## Ga3CuPd4Y2 (space group C222, no. 21)
r2SCAN results
density of states within about 0.4 eV of the Fermi level: 0.490 states/eV per atom

## InPtSr, slab model of the (001) surface, slab thickness of about 14 Å, surface indexed in the ordered cell
HISS results
density of states within about 0.2 eV of the Fermi level: 0.407 states/eV per atom

## L12 Pd3V, cadmium on the palladium site (Cd_Pd), 1 of 24 replaced
PBEsol results
remark: not the ground state; doubtful
net spin moment of the cell: 10.99 μB

## CrTiC (space group P-62m, no. 189), fluorine on the carbon site (F_C) (9-fold site), 1 of 9 replaced
r2SCAN results
density of states within about 0.4 eV of the Fermi level: 0.501 states/eV per atom
spin polarisation near the Fermi level: -48.62 %
net spin moment of the cell: 10.68 μB
largest spin moment on one atom: 1.481 μB

## SnMo3Nb3Ge (space group R3, no. 146), neutral germanium-on-molybdenum antisite defect (Ge_Mo), 32-atom host supercell, chemical potentials taken from the elemental phases
r2SCAN results
formation energy: 1.65 eV

## Ta4Mo (space group I4/mmm), (101) surface, 9.5 Å film
HSE06 results
remark: doubtful: it includes the strain energy of another functional's geometry
surface energy: 3.03 J/m2

## Al2GaIn2Sb5 (space group I-4m2, no. 119)
PBEsol results
shear modulus (Hill average): 25.44 GPa
Young's modulus (Hill average): 65.02 GPa
elastic constant C11: 88.01 GPa
elastic constant C12: 21.42 GPa
elastic constant C13: 37.05 GPa

## MoW3S6Se2 (space group Imm2, no. 44), tellurium on the selenium site (Te_Se), 1 of 4 replaced
GW (G₀W₀@r2SCAN) results
theoretical widest gap near the Fermi level: 1.175 eV
theoretical gap between filled and empty levels: 1.175 eV

## Al9Ni5Co (space group R3, no. 146)
optB88-vdW results
theoretical band gap: 0.00 eV

## Al2Nb2Ti3C3 (space group R-3m, no. 166), neutral nitrogen interstitial (N_i), 40-atom host supercell, chemical potentials taken from the elemental phases
rMS-RPBEl results
remark: doubtful: it includes the strain energy of another functional's geometry
formation energy: 0.08 eV

## Zn2Hf3 (space group P4/mmm, no. 123), (110) surface, 9.1 Å thick film
HSE06 results
work function: 4.28 eV

## L12 Ni3Mn, vanadium on the manganese site, 1 of 8 replaced
optPBE-vdW results
remark: doubtful: it includes the strain energy of another functional's geometry
substitution energy: -0.64 eV